Calculated properties

Task: estimate the rev-vdW-DF2 result for In incorporated on the Mo sublattice (In_Mo) in TiMoS2Te2 in P-6m2 (1 of 4 replaced).
Answer: DOS within ~0.4 eV of EF 0.542 states/eV per atom, near-EF spin polarization 9.32 %, total magnetization of the cell 0.921 μ_B and maximum site-projected spin moment 0.183 μ_B

Q: What does rSCAN give for CuAsO4 in I41md (remark: doubtful: it includes the strain energy of another functional's geometry)?
A: The E_form is -1.0 eV atom⁻¹.

Q: What does GGA-PBEsol give for Ni incorporated on the Fe sublattice (Ni_Fe) in Sc2FePt in Fm-3m (1 of 8 replaced)?
A: The DOS within ~0.4 eV of EF is 0.562 states/eV per atom and the near-EF spin polarization is 7.48 %.

Q: What does r²SCAN give for Ta2N in P-31m?
A: The DOS within ~0.4 eV of EF is 0.348 states/eV per atom.